SrIn2P2 (P2_1/m, No. 11)
functional: r²SCAN+rVV10
C44: 23.5 GPa
C55: 25.0 GPa
C66: 48.9 GPa
C15: -10.3 GPa
C25: -4.2 GPa
C35: -7.3 GPa